With DFT-LDA, we obtain for a neutral missing Ti atom (VTi) in TiSnSe4 (P-3m1) (supercell size: 24 atoms, reference: pure elements) a formation enthalpy of 5.17 eV. With GGA-PBEsol, we obtain for a neutral missing Ba atom (VBa) in Ba2ScTaO6 (P4/mmm) (supercell size: 30 atoms, reference: pure elements) (remark: doubtful: it includes the strain energy of another functional's geometry) a formation enthalpy of 8.70 eV. Calculations on a neutral missing O atom (VO) in NiO (nickel(II) oxide) (P42/mmc) (32-atom cell, O-rich growth conditions) with vdW-DF-cx yield a formation enthalpy of 3.60 eV. Calculations on a neutral native Si interstitial (Si_i) in ordered Ge2.5Si0.5N4 (I-4) (supercell size: 28 atoms, reference: pure elements) with AM05 (remark: doubtful: it includes the strain energy of another functional's geometry) yield a formation enthalpy of 5.08 eV. Calculations on a neutral missing Ge atom (VGe) (site 1 of 2) in ordered Ge0.2Si0.8 (R3m) (30-atom cell, Si-rich growth conditions) with GGA-PBE (remark: doubtful: it includes the strain energy of another functional's geometry) yield a formation enthalpy of 3.22 eV. Calculations on neutral antisite P on the Ga sublattice (PGa) (next to 1 Ga and 3 P) in CuPt-ordered GaP0.5As0.5 (R3m) (supercell size: 28 atoms, reference: pure elements) with GGA-PBE yield a formation enthalpy of 1.96 eV. Calculations on a neutral N interstitial (N_i) in PdPtTe2 (P-3m1) (supercell size: 36 atoms, reference: pure elements) with GGA-PBE (remark: doubtful: it includes the strain energy of another functional's geometry) yield a formation enthalpy of 3.27 eV. With GGA-PBEsol, we obtain for a neutral native Y interstitial (Y_i) in LiYS2 (R-3m) (supercell size: 28 atoms, reference: pure elements) a formation enthalpy of -0.86 eV. Calculations on neutral antisite Al on the Li sublattice (AlLi) in β-lithium aluminium hydride (supercell size: 60 atoms, reference: pure elements) with GGA-PBE (remark: doubtful: it includes the strain energy of another functional's geometry) yield a formation enthalpy of 3.23 eV. Calculations on a neutral missing N atom (VN) (next to 1 Al and 3 Ga) in GaAl2N3 (P3m1) (supercell size: 24 atoms, reference: pure elements) with GGA-PBEsol yield a formation enthalpy of 3.81 eV. With GGA-PBEsol, we obtain for a neutral missing Ge atom (VGe) in rhombohedral cesium germanium triiodide (supercell size: 45 atoms, reference: pure elements) a formation enthalpy of 1.09 eV. Calculations on a neutral missing C atom (VC) (site 1 of 4) in TaSi3C4 (P3m1) (supercell size: 32 atoms, reference: pure elements) with r²SCAN (remark: doubtful: it includes the strain energy of another functional's geometry) yield a formation enthalpy of 0.85 eV. Calculations on a neutral Al vacancy in ScAlO3 (C2/m) (30-atom cell, from the pure elements) with MACE-MPA-0+D3(BJ) (machine-learned potential) yield a formation enthalpy of 11.43 eV. Calculations on a neutral Ta vacancy in a sheet of TaSe2 (36-atom cell, Se-rich) with GGA-PBE (remark: doubtful) yield a formation enthalpy of 0.41 eV. Calculations on a neutral Cu vacancy in TiNbCuAl5 (P4/mmm) (32-atom cell, from the pure elements) with optB88-vdW (remark: doubtful: it includes the strain energy of another functional's geometry) yield a formation enthalpy of 0.98 eV. Calculations on a neutral H interstitial in Hf3SnS8 (P-3m1) (36-atom cell, from the pure elements) with PBE+D3(BJ) yield a formation enthalpy of 0.72 eV.